Computed values

compound & space group & functional & O K-edge linear dichroism [Mb] & E$_{CBM}$ − E$_{peak}$ for the first O K-edge XANES peak (BSE) [eV] \\
\hline
monoclinic In$_{2}$Ge$_{2}$O$_{7}$ & - & BSE on r2SCAN & 1.27 & -1.5 \\
beta-BaO$_{2}$H$_{2}$ & - & BSE on r2SCAN & 1.81 & 0.4 \\
radium strontium titanium oxide RaSrTi$_{2}$O$_{6}$ & I4mm, No. 107 & BSE on r2SCAN & 1.13 & 0.3 \\
tetragonal MoSrO$_{4}$ & - & BSE on r2SCAN & 0.86 & 2.9 \\
CeAsO$_{4}$F & Pnma, No. 62 & BSE on r2SCAN & 2.10 & 1.3 \\
YInO3 & P63cm & BSE on r2SCAN & 1.58 & 0.1 \\
Y$_{2}$O$_{4}$ & C2/m, No. 12 & BSE on r2SCAN & 1.64 & 0.9 \\
magnesium niobium oxide Mg$_{3}$Nb$_{2}$O$_{8}$ & C2/m, No. 12 & BSE on r2SCAN & 2.10 & 1.1 \\
Ca4YO(BO3)3 & Cm & BSE on r2SCAN & 2.40 & 0.7 \\
Ruddlesden-Popper TiSr$_{2}$O$_{4}$ & - & BSE on r2SCAN & 1.34 & 0.3 \\
thulium tantalum oxide TmTaO$_{4}$ & P2/c, No. 13 & BSE on r2SCAN & 1.95 & 1.9 \\
ErO(OH) & P21/m & BSE on r2SCAN & 2.15 & 0.8 \\